Calculated properties

Task: estimate the BLYP result for the neutral P_In defect (site 5 of 7) in In7N2PAs4 [Imm2] (calculated in a cell of 28 atoms).
Answer: calculated energy gap between occupied and unoccupied states 0.000 eV

Q: What does DFT-HSE06 give for Ta2Nb(10-10) surface [P-3m1] (film thickness 16.1 Å)?
A: The calculated E_gap is 0.00 eV.

Q: What does DFT-PBEsol give for a (11-20)-cut slab of RuCu (thickness of about 8 Å, with substitution of the outermost Ru by Co)?
A: The mean nearest-neighbour distance is 2.408 angstrom, the distance between the outermost atomic planes is 6.068 angstrom and the substituent–host nearest-neighbor distance in the film is 2.329 angstrom.

Task: estimate the DFT (LDA) result for Cs2MgCl4(100) surface [I4/mmm] (film thickness 5.1 Å).
Answer: electron affinity χ 1.20 eV

Task: estimate the DFT-PBEsol result for Ti3CrRu4(110) surface [P4/mmm] (film thickness 8.6 Å).
Answer: magnetic moment 0.19 μB per atom

Q: What does HSE06+D3 give for a sheet of VOF3 [Cmc21] (1 layer)?
A: The calculated E_gap is 5.20 eV.

Task: estimate the DFT-PBEsol result for the neutral V_Al defect in Sr2FeAlO6 [P4/mmm] (calculated in a cell of 40 atoms).
Answer: density of states within about 0.4 eV of the Fermi energy 0.492 states/eV per atom, electron spin polarization in an energy window around EF 21.43 % and maximum atom-resolved spin moment 2.321 μB

Q: What does WC give for Mg2Sc3Pd4 [P-3m1]?
A: The density of states within about 0.2 eV of the Fermi energy is 0.754 states/eV per atom.